Computed values

PET-OMat-S (machine-learned potential) predicts that CdCuB₄H₁₆ (Cmm2, #35) (remark: without LO-TO splitting) has a highest optical phonon frequency at Γ of 2580 cm⁻¹. DFT (r2SCAN) predicts that BaSrRu2O6 (P4/mmm) (remark: doubtful) has a maximum spin magnetic moment on a single atom of 1.457 μ_B. DFT-PBEsol gives Y₂CoIn₈ (P4/mmm, #123) an average volume per atom of 23 Å3/atom. DFT-PBEsol predicts that K2SbNbO6 (P4/mmm) has a conduction-band effective mass of 0.23 m_e. PET-OMAD-S (machine-learned potential) gives In₂Ga₃Al₃N₈ (Pm, #6) ((001) biaxial strain, ε = -1.5%) an average volume per atom of 12 Å3/atom. DFT (r2SCAN) gives Hg₂WO₄ (I4/mmm, #139) a DOS within ~0.2 eV of EF of 0.301 states/eV per atom. hybrid DFT (HSE06) gives TiPI (P3m1, #156) (under 1 GPa) a calculated electronic band gap of 1.4 eV. DFT-PBEsol predicts that Li₄InVO₆ (Cm, #8) has a min. optical phonon freq. at Γ (imag. as negative) of 123.1 cm⁻¹. DFT (LDA) predicts that an atomically thin sheet of TiPt₂S₂Se₄ (uniaxial Δa/a0 = -1%, with a the shortest lattice vector) (remark: doubtful: the k-points may have missed a band edge, or a crossing of bands) has a conduction-band effective mass of 0.96 m_e. DFT-PBEsol predicts that AuCu₃Sn₄ (P2/m, #10) (+3% axial strain along [100] at fixed cross-section) has a mean distance to the closest neighbouring atom of 2.664 Å, a shortest center-to-vertex distance in the Au coordination polyhedron of 2.645 Å and a longest Au–X distance (X = first-shell neighbor) of 2.829 Å. DFT-PBE gives anti-NiAs-type NbN ((112̄0) biaxial strain, ε = -3%) a lattice strain perpendicular to the (112̄0) planes of 2.106 %. CHGNet 0.3.0 (machine-learned potential) predicts that PtNiGeSi (Pmn2₁, #31) (-1.6% axial strain in the [001] direction) has an average volume per atom of 15 Å3/atom. DFT (r2SCAN) predicts that InAuO (Cmme, #67) has an average volume per atom of 20 Å3/atom. DFT (r2SCAN) predicts that Mg₂PCl (R3m, #160) (remark: doubtful: it includes the strain energy of another functional's geometry) has an enthalpy of formation of -1.0 eV/atom. PBE+U predicts that Mn2PI (Cm) has a total magnetic moment per atom of 0.0 μB/atom. PET-OMat-S (machine-learned potential) predicts that Mo₄InSe₈ (F4̄3m, #216) (+3% axial strain in the [110] direction) has an average volume per atom of 22 Å3/atom. DFT-PBEsol predicts that Al₃PAsSb (Imm2, #44) has an enthalpy of formation of -0.3 eV/atom. GFN1-xTB (tight binding) gives Nb2SSe3 (P3m1) (remark: without LO-TO splitting) a highest optical phonon frequency at Γ of 319 cm⁻¹. PBE0@PBE predicts that Mo₄S₅SeTe₂ (Cm, #8) ((100) in-plane biaxial strain of +1.5%, no out-of-plane cell relaxation) has a calculated electronic band gap of 1.6 eV. Tersoff (force field) gives GeSi₁₁ (Cm, #8) an average volume per atom of 20 Å3/atom. DFT-PBEsol gives In₂Ga₃N₅ (C2, #5) (-2% axial strain in the [010] direction) (remark: doubtful) a uniaxial stress σ (positive in tension) of -2.536 GPa. PET-OMat-S (machine-learned potential) gives K2AgCoF6 (Fm-3m) (+0.5% biaxial strain in the (001) plane) an average volume per atom of 15 Å3/atom. DFT-PBEsol predicts that CoGaAl (F4̄3m, #216) has an enthalpy of formation of -0.2 eV/atom. GFN1-xTB (tight binding) gives W2MoS4Se2 (P3m1) (+1% uniaxial strain along [0001]) a reciprocal of the direction-averaged inverse hole effective mass of 0.835 m_e, a strain-induced change in total energy of 0.383 meV per atom and a uniaxial stress σ (positive in tension) of 0.680 GPa.